With OFR2, we obtain for L12 Cu3Pd an average DOS within approximately ±0.2 eV of the Fermi level of 0.385 states/eV per atom and a Fermi velocity averaged over the Fermi surface of 6.920 10⁵ m/s.
Calculations on Sc4IrCoPd2 [R-3m] with PBEsol yield an average DOS within approximately ±0.2 eV of the Fermi level of 0.573 states/eV per atom.
Calculations on Y2Ir4InGe3 [P-4m2] with r2SCAN yield an average DOS within approximately ±0.2 eV of the Fermi level of 0.540 states/eV per atom.
Calculations on Co4FePt [P6/mmm] with PBEsol yield an average DOS within approximately ±0.2 eV of the Fermi level of 0.810 states/eV per atom, a degree of spin polarisation around EF of -66.74 %, a maximum atom-resolved spin moment of 2.631 μ_B, a magnetocrystalline anisotropy K per atom (K > 0 for an easy axis) of -0.975 meV atom⁻¹, a magneto-crystalline anisotropy energy (MAE) per volume (positive values favour an easy axis) of -13.60 MJ/m³ and a μ_orb of the most magnetic element of 0.049 μ_B.